When ordered Sr$_{0.2}$Ca$_{0.8}$O [R-3m] (carriers: electrons, per-atom: 0.1) is calculated with r²SCAN, the r2SCAN superconducting T$_{c}$ for n-type doping of 0.1 electrons/atom is 0.0 K, the anisotropic T$_{c}$ at a doping of 0.1 electrons per atom (r2SCAN) is 0.0 K, the e-ph coupling parameter for 0.1 excess electrons per atom using the r²SCAN functional is 0.26 and the ω$_{log}$ (r2SCAN, electron doping of 0.1 e/atom) is 32.6 meV. When PbLa2S4 [I-42d] (carriers: electrons, per-atom: 0.1) is calculated with r²SCAN, the r2SCAN superconducting T$_{c}$ for n-type doping of 0.1 electrons/atom is 5.8 K, the anisotropic T$_{c}$ at a doping of 0.1 electrons per atom (r2SCAN) is 5.4 K, the e-ph coupling parameter for 0.1 excess electrons per atom using the r²SCAN functional is 0.89 and the ω$_{log}$ (r2SCAN, electron doping of 0.1 e/atom) is 9.1 meV. When AsPSiZn [Cc] (carriers: electrons, per-atom: 0.1) is calculated with r²SCAN, the r2SCAN superconducting T$_{c}$ for n-type doping of 0.1 electrons/atom is 4.6 K, the anisotropic T$_{c}$ at a doping of 0.1 electrons per atom (r2SCAN) is 4.7 K, the e-ph coupling parameter for 0.1 excess electrons per atom using the r²SCAN functional is 0.66 and the ω$_{log}$ (r2SCAN, electron doping of 0.1 e/atom) is 15.4 meV. We ran r²SCAN on Al$_{2}$GaP$_{3}$ [P3m1] (carriers: electrons, per-atom: 0.1) and found that its r2SCAN superconducting T$_{c}$ for n-type doping of 0.1 electrons/atom is 0.8 K, its anisotropic T$_{c}$ at a doping of 0.1 electrons per atom (r2SCAN) is 1.0 K, its e-ph coupling parameter for 0.1 excess electrons per atom using the r²SCAN functional is 0.41 and its ω$_{log}$ (r2SCAN, electron doping of 0.1 e/atom) is 19.7 meV. We ran r²SCAN on AsCaLi [Pnma] (carriers: electrons, per-atom: 0.1) and found that its r2SCAN superconducting T$_{c}$ for n-type doping of 0.1 electrons/atom is 0.0 K, its anisotropic T$_{c}$ at a doping of 0.1 electrons per atom (r2SCAN) is 0.1 K, its e-ph coupling parameter for 0.1 excess electrons per atom using the r²SCAN functional is 0.30 and its ω$_{log}$ (r2SCAN, electron doping of 0.1 e/atom) is 18.5 meV.